| Compound | Symmetry | Case | Theory | Remark | Result |
|---|---|---|---|---|---|
| La3AgSiS7 | #173 | -1.5% uniaxial deformation along [0001] | HSE | - | calculated min. direct gap 2.950 eV |
| ordered Mg0.375Hg0.375Zn0.25S | #12 | - | GGA-PBE | - | volume 21.5 Å³/atom |
| ordered LiCl0.5Br0.5 | #156 | - | revPBE+D3(BJ) | - | calculated energy gap 5.56 eV |
| Ba3MnGe5O14 | P321 | - | r²SCAN | - | net magnetization 0.22 μB per atom |
| TiSi3O8 | #115 | +1% uniaxial deformation along [001] | r²SCAN | doubtful | average electron effective mass 3.69 m_0 |
| Zr2N2O | I4/mmm | at 4.5 GPa | GGA-PBEsol | - | a-axis lattice constant 3.946 angstrom; c lattice constant 10.97 angstrom; density ρ 4.403 g/cm^3; average nearest-neighbor distance 2.018 angstrom; mean Zr-site bond distance (CN = 5) 2.092 angstrom |
| ZrSnHf2Si2O12 | #5 | -3% uniaxial deformation along [010], cell otherwise fixed | GGA-PBE | - | average electron effective mass 0.86 m_0 |
| ordered Mg0.5Cd0.25Zn0.25Se | #6 | -1% uniaxial deformation along [100] | PET-MAD-S 1.6 (machine-learned potential) | - | lowest zone-center optical phonon frequency (negative if imaginary) 45.52 1/cm |